- ScNi$_5$Ga$_7$ (C2), neutral $\mathrm{V_{Ni}}$ defect (next to 6 Ga and 4 Ni), 26-site supercell, all Δμ = 0 relative to the elemental phases: HSE06 (remark: doubtful: it includes the strain energy of another functional's geometry) ΔE$_f$ 1.6 eV
- ordered Ge$_{2.5}$Si$_{2.5}$C (P1), neutral $\mathrm{V_{Ge}}$ defect (site 4 of 5), 24-site supercell, all Δμ = 0 relative to the elemental phases: MS1 (remark: doubtful: it includes the strain energy of another functional's geometry) ΔE$_f$ 1.7 eV
- YScN$_2$ (C2/m), neutral $\mathrm{Y_{i}}$ defect, 32-site supercell, all Δμ = 0 relative to the elemental phases: PBEsol ΔE$_f$ 7.1 eV
- K$_2$NaInBr$_4$ (P2/m), neutral $\mathrm{V_{Na}}$ defect, 32-site supercell, all Δμ = 0 relative to the elemental phases: SevenNet-l3i5 (machine-learned potential) ΔE$_f$ 1.8 eV
- GaAl$_5$As$_5$Sb (P3m1), neutral $\mathrm{V_{As}}$ defect (site 2 of 5), 48-site supercell, all Δμ = 0 relative to the elemental phases: MACE-MPA-0 (machine-learned potential) ΔE$_f$ 2.8 eV
- Sr5Ge2Si (I4/mcm), neutral Ge vacancy, 32-atom cell, from the pure elements: optB88-vdW (remark: doubtful: it includes the strain energy of another functional's geometry) ΔE$_f$ 1.8 eV
- La2BiO5 (C2), neutral O interstitial, 32-atom cell, from the pure elements: PBEsol (remark: doubtful: a reported test of magnetic order or of stability may not show what is said of it) ΔE$_f$ -1.0 eV
- ordered WSe$_{0.5}$Te$_{1.5}$ (P-3m1), neutral $\mathrm{Te_{i}}$ defect, 48-site supercell, all Δμ = 0 relative to the elemental phases: r²SCAN (remark: doubtful: it includes the strain energy of another functional's geometry) ΔE$_f$ 2.8 eV
- Zr$_2$TiSn (P4/mmm), neutral $\mathrm{Ti_{Sn}}$ defect, 32-site supercell, all Δμ = 0 relative to the elemental phases: r²SCAN ΔE$_f$ 1.5 eV
- Zr$_2$VTe$_6$, neutral $\mathrm{Vac_{Te}}$ defect (next to 3 Zr) in a sheet, 27-site supercell, all Δμ = 0 relative to the elemental phases: MACE-MPA-0 (machine-learned potential) ΔE$_f$ 1.6 eV
- Mg$_4$Bi$_3$ (I-43d), neutral $\mathrm{V_{Mg}}$ defect, 28-atom cell, Bi-rich growth conditions: PBEsol ΔE$_f$ 0.8 eV
- Ba2F2BrI (P4mm), neutral F interstitial, 24-atom cell, from the pure elements: r²SCAN+D3(BJ)-ATM ΔE$_f$ -1.1 eV
- ordered Sn$_{0.1}$Ge$_{0.3}$Si$_{0.6}$ (Cm), neutral $\mathrm{V_{Si}}$ defect (site 6 of 6), 30-site supercell, all Δμ = 0 relative to the elemental phases: vdW-DF-cx (remark: doubtful: it includes the strain energy of another functional's geometry) ΔE$_f$ 2.3 eV
- Hf$_3$TaC$_2$N$_2$ (Cmmm), neutral $\mathrm{V_{Hf}}$ defect (next to 2 C and 4 N), 32-site supercell, all Δμ = 0 relative to the elemental phases: r²SCAN ΔE$_f$ 3.1 eV
- CsInBr2 (C2/c), neutral Br vacancy, 32-atom cell, from the pure elements: r²SCAN ΔE$_f$ 3.4 eV
- Li$_5$PS (P4/mmm), neutral $\mathrm{V_{S}}$ defect, 56-site supercell, all Δμ = 0 relative to the elemental phases: r²SCAN ΔE$_f$ 5.0 eV
- ScHf$_2$Ir$_9$ (P4/mmm), neutral $\mathrm{V_{Hf}}$ defect, 24-site supercell, all Δμ = 0 relative to the elemental phases: PET-OMat-S (machine-learned potential) ΔE$_f$ 5.9 eV
- GaAl3P3As (Cm), neutral Cu interstitial, 32-atom cell, from the pure elements: r²SCAN+rVV10 ΔE$_f$ 2.2 eV
- CuInCrS$_4$ (Imma), neutral $\mathrm{V_{In}}$ defect, 28-site supercell, all Δμ = 0 relative to the elemental phases: r²SCAN ΔE$_f$ 4.0 eV
- LuAl$_3$C$_3$ (P6$_3$/mmc), neutral $\mathrm{V_{Lu}}$ defect, 56-site supercell, all Δμ = 0 relative to the elemental phases: PET-OMat-S (machine-learned potential) ΔE$_f$ 5.9 eV
- ordered Zr$_{0.25}$Ti$_{0.75}$Au (P4mm), neutral $\mathrm{V_{Zr}}$ defect, 32-site supercell, all Δμ = 0 relative to the elemental phases: r²SCAN ΔE$_f$ 3.0 eV
- Sc$_3$PtGa$_5$ (P-62m), neutral $\mathrm{V_{Sc}}$ defect, 27-site supercell, all Δμ = 0 relative to the elemental phases: r²SCAN+SOC (remark: doubtful: it includes the strain energy of another functional's geometry) ΔE$_f$ 3.4 eV
- Li2HfTeO6 (R3), neutral O vacancy (4-fold site), 70-atom cell, from the pure elements: r²SCAN ΔE$_f$ 3.2 eV
- La$_3$Y$_2$ScTe$_6$ (C2/m), neutral $\mathrm{Te_{Y}}$ defect, 36-site supercell, all Δμ = 0 relative to the elemental phases: HSE06 (remark: doubtful: it includes the strain energy of another functional's geometry) ΔE$_f$ 1.5 eV
- ordered Sc$_{0.5}$In$_{0.125}$Ga$_{0.375}$N (P3m1), neutral $\mathrm{V_{Ga}}$ defect (site 2 of 3), 48-site supercell, all Δμ = 0 relative to the elemental phases: BEEF-vdW (remark: doubtful: it includes the strain energy of another functional's geometry) ΔE$_f$ 6.0 eV
- Sc4GeAsTe2 (P2/m), neutral Ge vacancy, 32-atom cell, from the pure elements: HSE06 (remark: doubtful: it includes the strain energy of another functional's geometry) ΔE$_f$ 3.2 eV
- Ti$_3$Fe (Cmcm), neutral $\mathrm{Fe_{i}}$ defect, 24-atom cell, Fe-rich growth conditions: r²SCAN+rVV10 (remark: doubtful: it includes the strain energy of another functional's geometry) ΔE$_f$ 1.5 eV
- CaAg2GeSi (I4mm), neutral Ge-on-Si antisite, 25-atom cell, from the pure elements: r²SCAN+SOC ΔE$_f$ 0.0 eV
- ZrSn$_3$S$_7$Te (P3m1), neutral $\mathrm{V_{Sn}}$ defect (site 1 of 3), 36-site supercell, all Δμ = 0 relative to the elemental phases: SevenNet-0 (machine-learned potential) (remark: doubtful: it includes the strain energy of another functional's geometry) ΔE$_f$ 0.7 eV
- Bi$_2$InSe$_4$I (C2/m), neutral $\mathrm{In_{Bi}}$ defect, 24-site supercell, all Δμ = 0 relative to the elemental phases: PET-MAD-S 1.6 (machine-learned potential) ΔE$_f$ 0.2 eV
- Ni$_8$InSn$_2$ (Immm), neutral $\mathrm{V_{Ni}}$ defect (11-fold site), 33-site supercell, all Δμ = 0 relative to the elemental phases: LDA (remark: doubtful: it includes the strain energy of another functional's geometry) ΔE$_f$ 1.0 eV
- Pt4NiAu (P4/mmm), neutral Pt vacancy (next to 4 Ni and 8 Pt), 24-atom cell, from the pure elements: PBEsol ΔE$_f$ 1.4 eV